DFT results

oxygen on Ti(0001) at +0.8% strain | r²SCAN (VASP) | O chemisorption energy at 1/4 ML -6.39 eV | adsorption energy E_ads of the O added between 1/4 and 1/2 ML -6.11 eV | O adsorption energy (θ = 1/2 → 1 ML) -5.47 eV | work-function change Δφ at 1/4 monolayer -0.19 eV
Si-site In at the junction of amorphous Co0.50Si0.50 with Si (sample no. 1, layer 1, site no. 2, local environment: 3 Co, 4 Si) | a tunnelling model on HSE06 (VASP, unrelaxed) | log₁₀(ρc in Ω·cm²) -9.12